monoclinic ordered Hf<sub>0.75</sub>Zr<sub>0.25</sub>TaNb [Cm] by PET-OMat-S (machine-learned potential) => speed of sound (shear waves, polycrystal) 1.776 km s⁻¹, Debye temperature (elastic) 221.4 K
monoclinic Ga<sub>7</sub>PAs<sub>4</sub>Sb<sub>2</sub> [C2] by DFT (r2SCAN) => lattice parameter a 5.775 angstrom, cell length b 40.35 angstrom, lattice parameter c 4.084 angstrom
YbIn<sub>3</sub>, (111)-oriented film, approximately 8 Å thick, with Ga on the outermost In sites by hybrid DFT (HSE06) (remark: doubtful) => DOS within ~0.2 eV of E<sub>F</sub> 0.460 states/eV per atom
tetragonal BaH<sub>5</sub>O<sub>3</sub>Cl [P4/nmm], Y atom occupying a Ba lattice site (YBa), 1-in-4 replacement by HSE06+D3(BJ) => calculated maximum bandgap in the neighbourhood of the Fermi energy 6.205 eV, calculated energy of the lowest unoccupied state relative to the highest occupied state 0.212 eV, net μ<sub>spin</sub> per cell 1 μB, maximum local spin moment 0.640 μB
Mn2PdNi3 [P2/m] by optPBE-vdW => net spin moment 1.5 μB per atom
Sc3AlO6 [C2/m], Ti substituting for Sc (5-fold site), 1 in 12 by r2SCAN+D3(BJ)-ATM (remark: doubtful: it includes the strain energy of another functional's geometry) => substitutional energy 2.0 eV
cubic aluminum orthovanadate [F-43m], Ti atom occupying a vanadium lattice site (Ti<sub>V</sub>), with 12.5% titanium by DFT (r2SCAN) => lattice parameter a 7.979 angstrom, ⟨d<sub>NN</sub>⟩ (dopant site, 4-fold coordination) 1.789 angstrom, relative change in mean atomic volume 1.111 %
orthorhombic Ba<sub>2</sub>CuGa<sub>7</sub> [Cmm2], Cd atom occupying a Ga lattice site (CdGa) (site 2 of 5), 1-in-21 replacement by DFT (r2SCAN) => substitutional energy 0.4 eV